lone Zr ad-atom on Ag(111)
functional: r2SCAN+rVV10
distance to the nearest Ag atom (at its lowest site): 2.70 Å
height above the clean surface's outermost atom (at its lowest site): 2.04 Å
Bader charge (at its lowest site): 0.98 e
magnitude of its Hirshfeld spin moment (at its lowest site): 1.83 μB